DFT results

When Ga7N2P5 [I-4m2] is calculated with PET-OMat-S (machine-learned potential), the C44 is 72.20 GPa, the Poisson's ratio from the Hill-averaged bulk and shear moduli is 0.232, the empirically estimated Vickers hardness is 8.862 GPa, the isotropic aggregate V_P is 6.157 km/s, the v_t (polycrystal) is 3.636 km/s and the Θ_D (elastic) is 458.3 K.
When Li2MgBr4 [Cmmm] is calculated with PBEsol, the calculated band-gap energy is 4.52 eV.